Calculated properties

## trigonal MoWC2 (P3m1, #156)
PET-MAD-S 1.6 (machine-learned potential) results
ΔE_f: 0.4 eV atom⁻¹

## trigonal ZrSiCSn (P3m1, #156)
PET-MAD-S 1.6 (machine-learned potential) results
ΔE_f: 0.3 eV atom⁻¹

## trigonal SiAs2CSe5 (P3m1, #156)
PET-OMat-S (machine-learned potential) results
remark: doubtful: it includes the strain energy of another functional's geometry
ΔE_f: 0.4 eV atom⁻¹

## cubic cobalt triantimonide (Im-3, #204)
PET-OMat-S (machine-learned potential) results
ΔE_f: -0.2 eV atom⁻¹
measured: formation enthalpy = -67 kJ/mol (skutterudite)

## tetragonal WCrO6 (P4/mmm, #123)
revPBE results
ΔE_f: -1.6 eV atom⁻¹

## monoclinic PtNiSi2 (Pm, #6)
PET-OMat-S (machine-learned potential) results
ΔE_f: -0.6 eV atom⁻¹

## trigonal InAuSb2 (P3m1, #156)
r2SCAN results
ΔE_f: 0.0 eV atom⁻¹

## rhombohedral RbNaO8Br2 (R3m, #160)
PBEsol+D3(BJ) results
remark: doubtful: it includes the strain energy of another functional's geometry
ΔE_f: -0.3 eV atom⁻¹